First-principles data

We ran vdW-DF3-opt2 on titanium niobium selenide (TiNbSe₄) [P2/m, monoclinic] (+2% biaxial strain in the (001) plane, other dimensions held) and found that its DOS within ~0.2 eV of EF is 0.542 states/eV per atom, its energy difference ΔE with respect to the unstrained lattice is 7.880 meV/atom and its ⟨σ∥⟩ (tension positive) is 2.847 GPa.
We ran GAM on Hf2Ru [P4/mmm] and found that its DOS within ~0.2 eV of EF is 0.732 states/eV per atom.